First-principles data

| Compound | Symmetry | Method | Result |
|---|---|---|---|
| In1 La1 Y2 | Immm | DFT-r2SCAN | plasma frequency 3.02 eV; rms electron group velocity at EF 3.15 ×10⁵ m/s; ρ0 × λ 17.7 ×10⁻¹⁶ Ω m²; smallest intraband plasma frequency 2.59 eV; largest principal value of ωp 3.48 eV; figure of merit ρλ along the optimal transport axis 14.1 ×10⁻¹⁶ Ω m² |
| Ca3 Sn5 Zn6 | Pmmn | DFT-r2SCAN | plasma frequency 3.88 eV; rms electron group velocity at EF 6.50 ×10⁵ m/s; ρ0 × λ 22.9 ×10⁻¹⁶ Ω m²; smallest intraband plasma frequency 2.88 eV; largest principal value of ωp 4.60 eV; figure of merit ρλ along the optimal transport axis 16.6 ×10⁻¹⁶ Ω m² |
| La3 Sn4 | Cmcm | DFT-r2SCAN | plasma frequency 2.29 eV; rms electron group velocity at EF 3.98 ×10⁵ m/s; ρ0 × λ 39.5 ×10⁻¹⁶ Ω m²; smallest intraband plasma frequency 1.79 eV; largest principal value of ωp 2.56 eV; figure of merit ρλ along the optimal transport axis 32.3 ×10⁻¹⁶ Ω m² |
| Cr1 Mn1 V6 | Amm2 | DFT-r2SCAN | plasma frequency 5.12 eV; rms electron group velocity at EF 3.94 ×10⁵ m/s; ρ0 × λ 8.56 ×10⁻¹⁶ Ω m²; smallest intraband plasma frequency 4.75 eV; largest principal value of ωp 5.54 eV; figure of merit ρλ along the optimal transport axis 7.00 ×10⁻¹⁶ Ω m² |
| Mg2 Sc1 Y1 | P4/mmm | DFT-r2SCAN | plasma frequency 3.75 eV; rms electron group velocity at EF 3.78 ×10⁵ m/s; ρ0 × λ 14.5 ×10⁻¹⁶ Ω m²; smallest intraband plasma frequency 3.58 eV; largest principal value of ωp 3.84 eV; figure of merit ρλ along the optimal transport axis 14.2 ×10⁻¹⁶ Ω m² |
| Na2 Ni1 O4 Tl1 | P2/m | r2SCAN+U | plasma frequency 0.31 eV; rms electron group velocity at EF 1.27 ×10⁵ m/s; ρ0 × λ 740 ×10⁻¹⁶ Ω m²; smallest intraband plasma frequency 0.25 eV; largest principal value of ωp 0.34 eV; figure of merit ρλ along the optimal transport axis 604 ×10⁻¹⁶ Ω m² |
| La4 P1 Se2 Sn1 | P2/m | r2SCAN+rVV10 | plasma frequency 3.06 eV; rms electron group velocity at EF 5.91 ×10⁵ m/s; ρ0 × λ 31.1 ×10⁻¹⁶ Ω m²; smallest intraband plasma frequency 3.02 eV; largest principal value of ωp 3.13 eV; figure of merit ρλ along the optimal transport axis 30.7 ×10⁻¹⁶ Ω m² |
| Ba1 Ca1 Ge4 | Immm | DFT-r2SCAN | plasma frequency 4.57 eV; rms electron group velocity at EF 7.48 ×10⁵ m/s; ρ0 × λ 18.5 ×10⁻¹⁶ Ω m²; smallest intraband plasma frequency 2.76 eV; largest principal value of ωp 5.86 eV; figure of merit ρλ along the optimal transport axis 12.3 ×10⁻¹⁶ Ω m² |
| C1 In2 N1 Nb4 | P-3m1 | DFT-r2SCAN | plasma frequency 4.30 eV; rms electron group velocity at EF 4.62 ×10⁵ m/s; ρ0 × λ 13.1 ×10⁻¹⁶ Ω m²; smallest intraband plasma frequency 2.46 eV; largest principal value of ωp 4.97 eV; figure of merit ρλ along the optimal transport axis 10.2 ×10⁻¹⁶ Ω m² |
| Ag2 Al1 La8 | C2/m | DFT-r2SCAN | plasma frequency 2.44 eV; rms electron group velocity at EF 2.95 ×10⁵ m/s; ρ0 × λ 25.7 ×10⁻¹⁶ Ω m²; smallest intraband plasma frequency 2.22 eV; largest principal value of ωp 2.59 eV; figure of merit ρλ along the optimal transport axis 22.0 ×10⁻¹⁶ Ω m² |
| Ca2 Pt3 Si1 | R-3m | DFT-r2SCAN | plasma frequency 4.92 eV; rms electron group velocity at EF 6.17 ×10⁵ m/s; ρ0 × λ 13.7 ×10⁻¹⁶ Ω m²; smallest intraband plasma frequency 3.99 eV; largest principal value of ωp 6.38 eV; figure of merit ρλ along the optimal transport axis 8.58 ×10⁻¹⁶ Ω m² |
| C15 TbMn2 | - | DFT-r2SCAN | plasma frequency 1.47 eV; rms electron group velocity at EF 1.69 ×10⁵ m/s; ρ0 × λ 42.1 ×10⁻¹⁶ Ω m² |
| Pd1 Rh4 Ru2 | R-3m | DFT-r2SCAN | plasma frequency 7.69 eV; rms electron group velocity at EF 5.58 ×10⁵ m/s; ρ0 × λ 4.88 ×10⁻¹⁶ Ω m²; smallest intraband plasma frequency 6.00 eV; largest principal value of ωp 8.41 eV; figure of merit ρλ along the optimal transport axis 4.05 ×10⁻¹⁶ Ω m² |
| Pt2 Sc1 Zr3 | Pmc21 | DFT-r2SCAN | plasma frequency 2.65 eV; rms electron group velocity at EF 3.44 ×10⁵ m/s; ρ0 × λ 25.8 ×10⁻¹⁶ Ω m²; smallest intraband plasma frequency 2.03 eV; largest principal value of ωp 3.52 eV; figure of merit ρλ along the optimal transport axis 15.1 ×10⁻¹⁶ Ω m² |
| Au5 Ge1 Sn1 | P4/mmm | DFT-r2SCAN | plasma frequency 6.03 eV; rms electron group velocity at EF 9.18 ×10⁵ m/s; ρ0 × λ 13.1 ×10⁻¹⁶ Ω m²; smallest intraband plasma frequency 5.10 eV; largest principal value of ωp 6.45 eV; figure of merit ρλ along the optimal transport axis 11.8 ×10⁻¹⁶ Ω m² |
| Cu3AuGe | Cmcm | DFT-r2SCAN | plasma frequency 6.34 eV; rms electron group velocity at EF 8.85 ×10⁵ m/s; ρ0 × λ 11.2 ×10⁻¹⁶ Ω m²; smallest intraband plasma frequency 6.00 eV; largest principal value of ωp 6.52 eV; figure of merit ρλ along the optimal transport axis 10.6 ×10⁻¹⁶ Ω m² |
| Mg1 Ru2 Y4 Zn1 | R-3m | DFT-r2SCAN | plasma frequency 4.03 eV; rms electron group velocity at EF 4.95 ×10⁵ m/s; ρ0 × λ 15.3 ×10⁻¹⁶ Ω m²; smallest intraband plasma frequency 3.87 eV; largest principal value of ωp 4.10 eV; figure of merit ρλ along the optimal transport axis 14.7 ×10⁻¹⁶ Ω m² |
| Fe2 Mo1 Rh5 | I4/mmm | DFT-r2SCAN | plasma frequency 3.48 eV; rms electron group velocity at EF 3.21 ×10⁵ m/s; ρ0 × λ 15.5 ×10⁻¹⁶ Ω m²; smallest intraband plasma frequency 2.05 eV; largest principal value of ωp 4.01 eV; figure of merit ρλ along the optimal transport axis 11.7 ×10⁻¹⁶ Ω m² |
| Pt2 Sc3 Sn3 | P-62m | DFT-r2SCAN | plasma frequency 4.34 eV; rms electron group velocity at EF 5.71 ×10⁵ m/s; ρ0 × λ 15.8 ×10⁻¹⁶ Ω m²; smallest intraband plasma frequency 3.48 eV; largest principal value of ωp 5.69 eV; figure of merit ρλ along the optimal transport axis 9.95 ×10⁻¹⁶ Ω m² |
| La2YInN | P4/mmm | r2SCAN+rVV10 | plasma frequency 3.05 eV; rms electron group velocity at EF 4.60 ×10⁵ m/s; ρ0 × λ 24.5 ×10⁻¹⁶ Ω m²; smallest intraband plasma frequency 3.04 eV; largest principal value of ωp 3.05 eV; figure of merit ρλ along the optimal transport axis 24.2 ×10⁻¹⁶ Ω m² |
| Cu3 Ni1 | Cmmm | DFT-r2SCAN | plasma frequency 5.93 eV; rms electron group velocity at EF 5.70 ×10⁵ m/s; ρ0 × λ 8.31 ×10⁻¹⁶ Ω m²; smallest intraband plasma frequency 5.74 eV; largest principal value of ωp 6.06 eV; figure of merit ρλ along the optimal transport axis 7.61 ×10⁻¹⁶ Ω m² |
| Mg8Au2Sn | Cm | DFT-r2SCAN | plasma frequency 4.71 eV; rms electron group velocity at EF 7.58 ×10⁵ m/s; ρ0 × λ 18.3 ×10⁻¹⁶ Ω m²; smallest intraband plasma frequency 4.32 eV; largest principal value of ωp 5.02 eV; figure of merit ρλ along the optimal transport axis 16.4 ×10⁻¹⁶ Ω m² |
| LaNi6Cu6 | Immm | DFT-r2SCAN | plasma frequency 3.49 eV; rms electron group velocity at EF 3.27 ×10⁵ m/s; ρ0 × λ 14.0 ×10⁻¹⁶ Ω m²; smallest intraband plasma frequency 2.75 eV; largest principal value of ωp 3.93 eV; figure of merit ρλ along the optimal transport axis 11.1 ×10⁻¹⁶ Ω m² |
| La2 Ni5 Si3 | Ibam | DFT-r2SCAN | plasma frequency 2.59 eV; rms electron group velocity at EF 2.37 ×10⁵ m/s; ρ0 × λ 19.1 ×10⁻¹⁶ Ω m²; smallest intraband plasma frequency 2.05 eV; largest principal value of ωp 3.16 eV; figure of merit ρλ along the optimal transport axis 13.3 ×10⁻¹⁶ Ω m² |
| TaCo2Ru | P4/mmm | DFT-r2SCAN | plasma frequency 5.20 eV; rms electron group velocity at EF 5.09 ×10⁵ m/s; ρ0 × λ 9.71 ×10⁻¹⁶ Ω m²; smallest intraband plasma frequency 4.55 eV; largest principal value of ωp 5.50 eV; figure of merit ρλ along the optimal transport axis 8.57 ×10⁻¹⁶ Ω m² |
| Cr3 Si1 Ta2 | R-3m | DFT-r2SCAN | plasma frequency 2.99 eV; rms electron group velocity at EF 3.88 ×10⁵ m/s; ρ0 × λ 22.6 ×10⁻¹⁶ Ω m²; smallest intraband plasma frequency 2.88 eV; largest principal value of ωp 3.05 eV; figure of merit ρλ along the optimal transport axis 22.0 ×10⁻¹⁶ Ω m² |
| Ni6 Ta1 Zr1 | P-6m2 | DFT-r2SCAN | plasma frequency 3.12 eV; rms electron group velocity at EF 3.39 ×10⁵ m/s; ρ0 × λ 18.9 ×10⁻¹⁶ Ω m²; smallest intraband plasma frequency 2.59 eV; largest principal value of ωp 3.98 eV; figure of merit ρλ along the optimal transport axis 9.96 ×10⁻¹⁶ Ω m² |
| Sb3 Ti2 Zn1 | P-4m2 | DFT-r2SCAN | plasma frequency 3.00 eV; rms electron group velocity at EF 3.60 ×10⁵ m/s; ρ0 × λ 20.9 ×10⁻¹⁶ Ω m²; smallest intraband plasma frequency 1.82 eV; largest principal value of ωp 3.44 eV; figure of merit ρλ along the optimal transport axis 16.3 ×10⁻¹⁶ Ω m² |
| FePd12Sn3 | P4/mmm | DFT-r2SCAN | plasma frequency 2.75 eV; rms electron group velocity at EF 3.18 ×10⁵ m/s; ρ0 × λ 25.1 ×10⁻¹⁶ Ω m²; smallest intraband plasma frequency 2.48 eV; largest principal value of ωp 2.88 eV; figure of merit ρλ along the optimal transport axis 23.4 ×10⁻¹⁶ Ω m² |
| ZrCoAl | P-62m | DFT-r2SCAN | plasma frequency 2.46 eV; rms electron group velocity at EF 2.49 ×10⁵ m/s; ρ0 × λ 22.1 ×10⁻¹⁶ Ω m²; smallest intraband plasma frequency 2.06 eV; largest principal value of ωp 3.10 eV; figure of merit ρλ along the optimal transport axis 15.1 ×10⁻¹⁶ Ω m² |
| Au7 Sr2 Zn12 | P-6 | DFT-r2SCAN | plasma frequency 4.48 eV; rms electron group velocity at EF 6.63 ×10⁵ m/s; ρ0 × λ 17.9 ×10⁻¹⁶ Ω m²; smallest intraband plasma frequency 3.84 eV; largest principal value of ωp 5.55 eV; figure of merit ρλ along the optimal transport axis 11.7 ×10⁻¹⁶ Ω m² |
| Ba1 Ga2 Pd2 Sr1 | P-3m1 | DFT-r2SCAN | plasma frequency 4.44 eV; rms electron group velocity at EF 5.61 ×10⁵ m/s; ρ0 × λ 15.9 ×10⁻¹⁶ Ω m²; smallest intraband plasma frequency 2.78 eV; largest principal value of ωp 5.07 eV; figure of merit ρλ along the optimal transport axis 12.9 ×10⁻¹⁶ Ω m² |